Calculated properties

CuAuIn2S4 (Fmm2), In on Cu's site, in the growth that favours it most
functional: r2SCAN with HSE06 band edges
remark: further charges may be stable
ΔH$_{f}$ (E$_{F}$ = E$_{VBM}$ + E$_{g}$/2): 0.66 eV